DFT results

r2SCAN run on ZnHg3SeTe3 [No. 160] finished: lowest zone-center optical phonon frequency (negative if imaginary) = 10.96 cm^-1, basal-plane (⊥ c) lattice thermal conductivity at T = 300 K = 0.379 W/m·K, c-axis component of the lattice thermal conductivity tensor at 300 K = 0.399 W/m·K
MACE-MPA-0 (machine-learned potential) run on Ba2RuInO6 [No. 225] (remark: not the ground state) finished: lowest zone-center optical phonon frequency (negative if imaginary) = 18.49 cm^-1
PET-MAD-S 1.6 (machine-learned potential) run on GeSi6C [P3m1], +0.5% biaxial strain in the (0001) plane finished: lowest zone-center optical phonon frequency (negative if imaginary) = 83.56 cm^-1
MACE-MPA-0 (machine-learned potential) run on LiYAuTl [No. 216] finished: lowest zone-center optical phonon frequency (negative if imaginary) = 91.83 cm^-1
r2SCAN run on Mo2GaC MAX phase finished: lowest zone-center optical phonon frequency (negative if imaginary) = 80.57 cm^-1
PBEsol run on Zn5Si [No. 189] finished: lowest zone-center optical phonon frequency (negative if imaginary) = 54.94 cm^-1
PET-OMat-S (machine-learned potential) run on SnGe5Si2 [No. 35] finished: lowest zone-center optical phonon frequency (negative if imaginary) = 63.22 cm^-1
PBEsol run on Pb3Ge11 [R3m] (remark: metallic, and in good metals electrons carry most of the heat; the lattice part leaves out scattering by electrons, so may be too high) finished: lowest zone-center optical phonon frequency (negative if imaginary) = 21.61 cm^-1, average lattice thermal conductivity at 300 K = 5.398 W/m·K, basal-plane (⊥ c) lattice thermal conductivity at T = 300 K = 6.745 W/m·K, mean phonon thermal conductivity κph at 300 K, excluding phonon-isotope scattering = 5.670 W/m·K
r2SCAN run on Ga2Al3P5 [No. 119] finished: lowest zone-center optical phonon frequency (negative if imaginary) = 93.82 cm^-1
PET-MAD-S 1.6 (machine-learned potential) run on MgYAu2Cd2 [P-3m1] finished: lowest zone-center optical phonon frequency (negative if imaginary) = 44.08 cm^-1
PBEsol run on Ta2RuNi [No. 123] finished: lowest zone-center optical phonon frequency (negative if imaginary) = 96.87 cm^-1
HSE06 run on Fr2Na3Cl5 [No. 12] finished: lowest zone-center optical phonon frequency (negative if imaginary) = 35.52 cm^-1
PBEsol run on Al2AsSb [No. 160], -1% [11-20] uniaxial strain finished: lowest zone-center optical phonon frequency (negative if imaginary) = 55.20 cm^-1, average lattice thermal conductivity at 300 K = 32.49 W/m·K, basal-plane (⊥ c) lattice thermal conductivity at T = 300 K = 35.00 W/m·K, c-axis component of the lattice thermal conductivity tensor at 300 K = 27.47 W/m·K, mean phonon thermal conductivity κph at 300 K, excluding phonon-isotope scattering = 32.97 W/m·K
PBEsol run on Hf3Rh6Zn2Ga [Immm], at 15 GPa finished: lowest zone-center optical phonon frequency (negative if imaginary) = 88.73 cm^-1
PET-OMat-S (machine-learned potential) run on BeAg2TiS4 [No. 121] finished: lowest zone-center optical phonon frequency (negative if imaginary) = 50.94 cm^-1
BEEF-vdW run on SiBiSe3 [No. 148] finished: lowest zone-center optical phonon frequency (negative if imaginary) = 30.04 cm^-1